Computed values

Sc2RhGa3 (P63/mmc), Cd substituting for Ga, 1 in 18 by HSE06 => substitution energy 1.21 eV
SnPtS$_3$Se (Cm, no. 8), bismuth on the platinum site, 1 out of 6 by HSE06+D3(BJ) => calculated widest gap near the Fermi level 0.756 eV, calculated gap between filled and empty levels 0.000 eV
Mn4AlFeCo2C8 (C2) by MACE-MPA-0 (machine-learned potential) => shear modulus (Hill average) 18.88 GPa, Young's modulus (Hill average) 54.45 GPa, highest zone-centre vibration of the computed cell 482.2 cm⁻¹, energy of mixing from Mn2FeCoC4 and Mn2AlCoC4 in the I-4 structure 3.878 meV/atom, Poisson's ratio (Hill average) 0.442, longitudinal speed of sound in a polycrystal 5.715 km/s
indium monobismuthide (P$\bar{6}$m2, no. 187), germanium on the indium site, 1 out of 18 by r2SCAN (remark: doubtful) => substitution energy 0.39 eV
chalcopyrite cadmium silicon diarsenide, molybdenum on the cadmium site, 1 out of 8 by r2SCAN => lattice constant a 5.859 Å, lattice constant c 11.08 Å, mean distance from the doped site to its 4 nearest neighbours 2.471 Å, change in volume per atom -0.929 %
Co$_3$Si (P6$_3$/mmc, no. 194), magnesium on the silicon site, 1 out of 6 by HISS (remark: doubtful: the cells may be in different spin or electronic states, so their differences needn't come from the stated change) => density of states within about 0.4 eV of the Fermi level 0.194 states/eV per atom
ScHfSn (P4/nmm) by r2SCAN => density of states within about 0.2 eV of the Fermi level 0.571 states/eV per atom
InGaAsSb (P3m1, no. 156), (11$\bar{2}$0)-oriented surface, 4.3 Å thick film by MACE-MPA-0 (machine-learned potential) => surface energy 0.37 J/m²
AgCu2BiF8 (I-4), neutral Cu vacancy (site 1 of 2), 24-atom cell, from the pure elements by LDA (remark: doubtful: it includes the strain energy of another functional's geometry) => formation energy 2.07 eV
LaSc2Al2 (P4/mbm), (100) surface, 12.8 Å film by PBEsol => work function 3.93 eV
Ti$_3$In (Pm$\bar{3}$m, no. 221), germanium on the indium site, 1 out of 8 by TM => substitution energy -1.05 eV
Pb3SnO6 (R-3) by MACE-MPA-0 (machine-learned potential) (remark: without LO-TO splitting) => highest zone-center phonon 616 cm⁻¹